Calculated properties

Crystal; Space group; Case; Functional; Remark; Result; experimental value
trigonal zirconium carbide Zr2C; P-3m1; -; DFT-LDA; -; density of states within about 0.2 eV of the Fermi level 0.733 states/eV per atom; -
triclinic HgIn2SeTe3; P1; -; optPBE-vdW; -; formation energy -0.31 eV per atom; -
triclinic FeC2N2S2; P-1; -; rVV10+SOC; -; magnetic moment 0.00 μB per atom; -
orthorhombic zinc phosphide ZnP2; Pna2_1; -; HSEsol+SOC; without LO-TO splitting; highest zone-center phonon 495 cm⁻¹; -
tetragonal Sc-Ti-Ru-Al compound Sc3Ti3Ru2Al4; I4/mmm; -; HISS; -; calculated band gap 0.00 eV; -
rhombohedral LaFeO3; R-3c; -2% uniaxial strain along [0001]; DFT-LDA; -; magnetic moment 0.78 μB per atom; unstrained LaFeO3 (orthorhombic perovskite, Pnma): saturation moment per atom = 0.0088 μB (single crystal, in a saturating field, weak ferromagnetic moment of canted antiferromagnet)
orthorhombic tungsten niobium carbide W4NbC5; Amm2; -; r2SCAN meta-GGA; -; volume 10.6 Å³ per atom; -
tetragonal Mg-Co-Al compound MgCo3Al2; P4/mmm; -; PET-OMat-S (machine-learned potential); -; formation energy -0.36 eV per atom; -